First-principles data

Crystal, Symmetry, Case, expt., Method, Remark, Result
SnSi2CGe2, Imm2, "(100) slab, d_slab = 3.8 Å", -, DFT-PBEsol, -, electron affinity 4.13 eV
BaTaO3, Pm-3m, "lutetium atom occupying a barium lattice site, 1 out of 8", -, DFT-PBE, -, lattice constant a 4.126 Å; mean distance from the doped site to its 12 nearest neighbours 2.819 Å; change in volume per atom -0.218 %
PbAl2S4, Cccm, "neutral F interstitial, 28-atom cell", -, DFT-PBE, "doubtful: the moment doesn't fit the electron count, so bands are partly filled on this k-mesh", net spin moment of the cell 0.778 μB; largest spin moment on one atom 0.180 μB
MgZnSc4S8, F-43m, -, -, MACE-MPA-0 (machine-learned potential), -, shear modulus (Hill average) 26.98 GPa; Young's modulus (Hill average) 71.84 GPa; highest zone-centre vibration of the computed cell 355.7 cm⁻¹; energy of mixing from MgSc2S4 and ZnSc2S4 in the Fd-3m structure 0.648 meV/atom; Poisson's ratio (Hill average) 0.332; longitudinal speed of sound in a polycrystal 6.071 km/s
SnGeS2, P2_1/m, "isolated sheet, number of layers: 2", -, HSE06@PBE, -, theoretical band gap 1.21 eV
Al2AsSb, R3m, -, -, DFT-PBEsol, -, hole mass (harmonic mean over directions) 0.207 m_e
Pd2Si, P31m, "neutral palladium-on-silicon antisite (site 2 of 2), Si-rich limit, 27-atom supercell", -, DFT-r2SCAN, doubtful: it includes the strain energy of another functional's geometry, defect formation energy 5.22 eV
Li2RhPtGa4, R-3m, "neutral Li vacancy, 32-atom cell", -, DFT-PBE, -, mean outward shift of the defect site's first shell of neighbours -0.117 Å; largest shift of a host atom 0.164 Å
TaW3Mo2, Amm2, -, -, SevenNet-0 (machine-learned potential), -, transverse speed of sound in a polycrystal 1.455 km/s; elastic Debye temperature 194.0 K
CuSnAs2, I-42d, "(110) slab, d_slab = 8.2 Å", -, DFT-PBE, -, surface energy 0.56 J/m2
t-HfO2, -, "(100) slab, d_slab = 3.6 Å", HfO2 (phase not stated): electron affinity = 2.7 eV, WC, -, electron affinity 2.29 eV
Sc3InGa2N6, P2/m, -, -, DFT-PBEsol, -, mean electron mass 0.33 m_e